| crystal | space group | case | method | remark | result |
|---|---|---|---|---|---|
| ScNi2Sb | P63/mmc | (11-20) surface, 10.5 Å film | PBEsol+DMFT | - | largest long-lived d-shell local moment in the paramagnetic state 0.071 Bohr magnetons; largest unscreened (instantaneous) d-shell local moment 0.978 Bohr magnetons; quasiparticle mass renormalisation 1.248 |
| URhIn (10-10) | P-62m, hexagonal | 18.5 Å slab | GGA-PBEsol | - | net magnetization 0.70 μB/atom |
| HfTi2Al2 | - | (100)-oriented slab, film thickness ~7 Å, plane indexed on the ordered lattice, Mg replacing the outermost Al atoms | DFT-LDA | - | largest local magnetic moment (spin contribution) 0.001 Bohr magnetons |
| La5Ge2Te | Fmmm, orthorhombic | neutral germanium-on-tellurium antisite, 32-atom simulation cell | r2SCAN+SOC | - | average DOS within approximately ±0.4 eV of the Fermi level 1.038 states/eV per atom |
| Ga3AlP3Sb (11-20) | R3m, rhombohedral | 9.9 Å slab | HSE | - | EA 4.14 eV |
| Zr3Pd2Al (110) | P4/mmm, tetragonal | 8.5 Å slab | GGA-PBEsol | - | average DOS within approximately ±0.2 eV of the Fermi level 1.199 states/eV per atom |
| HfFeB4 | Cmmm, orthorhombic | gallium-for-boron substitution (site 2 of 3), substitution level 1/16 | r²SCAN | - | lattice parameter a 7.231 Å; cell parameter along the b axis 9.185 Å; length of lattice vector c 3.267 Å; average distance from the dopant site to its 3 nearest neighbors 1.933 Å; lattice volume change on a per-atom basis 5.713 % |
| SnSTe | C2, monoclinic | neutral missing sulfur atom (site 2 of 2), vs. pure elements, 24 atoms/cell | GGA-PBEsol | - | formation energy E_f 0.73 eV |
| RuPd2Ni3GeSi2 | Amm2, orthorhombic | - | r²SCAN | - | average DOS within approximately ±0.4 eV of the Fermi level 0.475 states/eV per atom; formation energy referenced to the P-62m phases of Pd3Ni3GeSi2 and Ru3Ni3GeSi2 29.22 meV/atom |
| Ca2LaAg2Al7 | R-3m | - | N12-SX | - | computed E_gap 0.00 eV |
| Ta2N | P-31m | Cd substituting for Ta, 1 in 18 | GGA-PBEsol | - | average DOS within approximately ±0.4 eV of the Fermi level 0.346 states/eV per atom |
| Mg2RuGa (10-10) | P63/mmc, hexagonal | 7.5 Å slab | HSE | - | average DOS within approximately ±0.2 eV of the Fermi level 0.313 states/eV per atom |
| TiNb2Mo | F-43m, cubic | - | HSE | doubtful: it includes the strain energy of another functional's geometry | ΔEf 0.03 eV/atom |
| YSc3Ni4 | R-3m, rhombohedral | neutral scandium-on-nickel antisite (11-fold site), vs. pure elements, 32 atoms/cell | GGA-PBEsol | - | formation energy E_f 2.06 eV |
| Ta3NbS8 | Immm | - | r²SCAN | doubtful: the cell and its end members may not have kept one structure | formation energy referenced to the P42/mnm phases of NbS2 and TaS2 -3.213 meV/atom |
| AgSbTe2 (010) | C2/m, monoclinic | 8.6 Å slab | HSE | - | ionization energy 4.49 eV |
| Sc4Ti4SiGe3 | I4mm, tetragonal | - | WC | - | average DOS within approximately ±0.4 eV of the Fermi level 0.904 states/eV per atom |
| Sr3RuO5 | Immm | - | HSE | - | net magnetization 0.04 μB/atom |
| Mg3Pd3Ga2 | Cmcm | - | GGA-PBEsol | - | mean atomic volume 16.8 Å³ per atom |
| Pt2PdNi6 (100) | P42/mnm, tetragonal | 15.3 Å slab | optPBE-vdW | - | E_vac − EF 5.02 eV |
| TiNbNi2Si4 | P4mm | - | GGA-PBEsol | - | average DOS within approximately ±0.4 eV of the Fermi level 0.642 states/eV per atom |
| HfZrMoIr | F-43m | neutral Hf-on-Ir antisite, 32-atom cell | optB88-vdW | - | average DOS within approximately ±0.4 eV of the Fermi level 0.629 states/eV per atom |
| Ba3Pt7Pd2 | C2/m, monoclinic | neutral missing platinum atom (7-fold site), vs. pure elements, 36 atoms/cell | GGA-PBEsol | - | formation energy E_f 1.75 eV |
| HgZn3Se4 | P3m1, trigonal | lithium-for-mercury substitution, substitution level 1/4 | r²SCAN | - | substitution energy -1.47 eV |